Computed values

According to r2SCAN shifted to the HSE06 gap, K2CrO3(SO4) (P21/c) has a refractive index at 589 nm at 59° to the c axis of 1.72, an index of refraction for b-polarized light (589 nm) of 1.78 and a 589 nm refractive index along an indicatrix axis inclined at 31° to a of 1.79.
According to r2SCAN+U, Sr$_3$LaBiCu$_2$HgO$_{10}$ (P1) has an average volume per atom of 14 Å^3/atom.
According to DFT (r2SCAN), Cu2(SO4)3 (C2/c) has an enthalpy of formation of -1.1 eV/atom.
At the DFT (r2SCAN) level, Ti4CSb2 (Pbam) shows a mean atoms-in-molecules (AIM) basin volume for Ti of 11.5 Å^3, a mean atoms-in-molecules (AIM) basin volume for C of 15.3 Å^3 and a mean atoms-in-molecules (AIM) basin volume for Sb of 29.6 Å^3.